Ga2Al2InP3As2 (Cm) was studied in GGA-PBEsol, where its orientationally averaged effective hole mass (harmonic average) equals 0.209 m0 and its E_mix (ref. InAl4P3As2 and InGa4P3As2, both Imm2) equals 2.773 meV per atom.

Within TASK, the hafnium chromium nitride Hf4CrN3 (P63/mmc) is found to have an average DOS within approximately ±0.4 eV of the Fermi level of 0.341 states/eV per atom, an electron spin polarization in an energy window around EF of 22.59 % and a maximum local spin moment of 3.417 μB.

Within GGA-PBEsol, the (100) surface of Cs2SnCl3Br (I4mm) (13.7 Å film) is found to have an ionization potential (IP) of 4.4 eV.

The (010) surface plane of hafnium vanadium oxide HfVO4 (P21/c) (thickness t = 7.7 Å) was studied in GGA-PBEsol, where its maximum local spin moment equals 0.665 μB.

the lanthanum yttrium sulfide La3Y5S8 (R-3m) was studied in GGA-PBEsol, where its average DOS within approximately ±0.4 eV of the Fermi level equals 0.484 states/eV per atom.

Within GGA-PBEsol, a V_Mg (q = 0) center (site 3 of 3) in Mg2Li4SiGe (Cmm2) (32-atom simulation cell, with respect to the elemental phases) (remark: doubtful) is found to have a defect formation enthalpy ΔHf of 0.4 eV.

The (111) surface plane of calcium magnesium oxide Ca6Mg2O (Fm-3m) (thickness t = 5.8 Å) was studied in MACE-MPA-0 (machine-learned potential), where its γ_surf equals 0.4 J m⁻².

Within GGA-PBEsol, a P_O center (site 4 of 4) in tin aluminum oxide SnAl4O7 (Pmn21) (1 of 28 replaced) is found to have a calculated E_gap (HOMO-LUMO) of 0.769 eV.

Within TM, the (100) surface plane of potassium silver telluride KAg3Te2 (C2/m) (thickness t = 15.7 Å) (remark: doubtful: it includes the strain energy of another functional's geometry) is found to have a γ_surf of 0.5 J m⁻².

Within r2SCAN meta-GGA, a V_Hf (q = 0) center (site 2 of 2) in hafnium cobalt nickel silicide Hf3Co2Ni2Si5 (Pmm2) (24-site supercell) is found to have an average DOS within approximately ±0.4 eV of the Fermi level of 0.439 states/eV per atom, an electron spin polarization in an energy window around EF of 2.01 %, a total spin magnetic moment of the cell of 2.715 μB and a maximum local spin moment of 1.594 μB.

the Ag-Cu compound Ag3Cu (P-6m2) was studied in r2SCAN meta-GGA (remark: doubtful), where its average DOS within approximately ±0.4 eV of the Fermi level equals 0.296 states/eV per atom.

The (11-20) surface plane of calcium zinc silicide CaZnSi (P63/mmc) (thickness t = 6.3 Å) was studied in DFT-LDA, where its average DOS within approximately ±0.2 eV of the Fermi level equals 0.604 states/eV per atom.